First-principles data

DFT (PBEsol) gives orthorhombic InHI (No. 71) a static ε_r of 21.0.
DFT (PBEsol) gives triclinic InAl2Ga3N6 (No. 1) a static ε_r of 10.3.
r2SCAN meta-GGA predicts that KAgF6 (R-3m) (at 6 GPa) has a static ε_r of 4.7.
r2SCAN meta-GGA gives triclinic BaSrTaNbO7 (No. 1) a static ε_r of 13.8.
DFT (PBEsol) predicts that RaCaSe2 (R-3m) has a static ε_r of 13.4.
DFT (PBEsol) gives tetragonal ordered In0.8Al0.2P (No. 119) (remark: doubtful) a static ε_r of 13.3.
DFT (PBEsol) predicts that K3Au3P2 (R-3m) (remark: doubtful) has a static ε_r of 15.9.
DFT (PBEsol) gives orthorhombic Al2SnO5 (No. 63) a static ε_r of 13.7.
DFT (PBEsol) gives ScIn2N3 (Cmc21) (remark: doubtful) a static ε_r of 13.0.
DFT (PBEsol) predicts that hexagonal KYPo2 (No. 194) has a static ε_r of 15.2.
r2SCAN meta-GGA gives InNbO4 (F-43m) a static ε_r of 4.0.
DFT (PBEsol) gives monoclinic YInSc2Al2N6 (No. 8) a static ε_r of 42.5.
DFT (PBEsol) gives tetragonal La2Pd2O5 (No. 84) (+4.5% shear strain between [001] and [110]) a static ε_r of 18.8.
r2SCAN meta-GGA gives rhombohedral Rb3LuBr6 (No. 148) a static ε_r of 5.8.
DFT (PBEsol) gives cubic Cs2NaInH6 (No. 225) (at 4.5 GPa) a static ε_r of 9.0.
r2SCAN meta-GGA gives monoclinic Mg4InGaSb2N8 (No. 6) a static ε_r of 9.4.